Simulation summary

With SOGGA, we obtain for a neutral Hf vacancy (site 1 of 2) in NbTaHfN<sub>3</sub> (P3m1) (48-atom cell) a density of states within about 0.4 eV of the Fermi level of 0.253 states/eV per atom.
Calculations on a Cr dopant on a vanadium site in D022 Al<sub>3</sub>V (11.1% Cr) with DFT-LDA yield a density of states within about 0.4 eV of the Fermi level of 0.322 states/eV per atom, a spin polarisation near the Fermi level of 10.81 %, a net spin moment of the cell of 0.610 μB and a largest spin moment on one atom of 0.952 μB.
With r2SCAN+SOC, we obtain for a neutral P-on-Se antisite in Ti4C2PSe (P-6m2) (32-atom cell) a density of states within about 0.4 eV of the Fermi level of 0.430 states/eV per atom.
Calculations on a neutral Si interstitial in PdPt<sub>3</sub>Zr<sub>2</sub>Si<sub>4</sub> (P-4m2) (40-atom cell) with r2SCAN+SOC yield a density of states within about 0.4 eV of the Fermi level of 0.389 states/eV per atom.
With TM, we obtain for Zr6Sn2Ge (P-62m) a density of states within about 0.4 eV of the Fermi level of 0.603 states/eV per atom.
Calculations on IrNi7GeSi7 (Pm) with DFT-LDA yield a density of states within about 0.4 eV of the Fermi level of 0.281 states/eV per atom.
With r2SCAN meta-GGA, we obtain for a Hf dopant on a Ti site (6-fold site) in η-carbide-type Cu<sub>2</sub>Ti<sub>4</sub>O (1 in 16) a density of states within about 0.4 eV of the Fermi level of 0.614 states/eV per atom, a spin polarisation near the Fermi level of -19.85 %, a net spin moment of the cell of 8.797 μB and a largest spin moment on one atom of 0.428 μB.
Calculations on W substituting for Sc (next to 3 C) in Sc3GaCN (P-3m1) (1 in 18) with r2SCAN+SOC yield a density of states within about 0.4 eV of the Fermi level of 0.365 states/eV per atom.
Calculations on Ag substituting for Mg in Ca2MgZn4Ge3 (P-4m2) (1 in 4) with HSE06 hybrid DFT yield a density of states within about 0.4 eV of the Fermi level of 0.176 states/eV per atom.
Calculations on a W dopant on a Ti site (site 3 of 3) in Ti<sub>5</sub>Zr<sub>2</sub>N<sub>7</sub> (I4/mmm) (10% W) with r2SCAN+SOC yield a density of states within about 0.4 eV of the Fermi level of 0.396 states/eV per atom.
Calculations on a neutral Sb vacancy in BaIn2Sb (P4mm) (32-atom cell) with DFT-LDA yield a density of states within about 0.4 eV of the Fermi level of 0.369 states/eV per atom.
With LAK, we obtain for InPtTi (P-62m) a density of states within about 0.4 eV of the Fermi level of 0.448 states/eV per atom, a spin polarisation near the Fermi level of 25.91 % and a largest spin moment on one atom of 0.392 μB.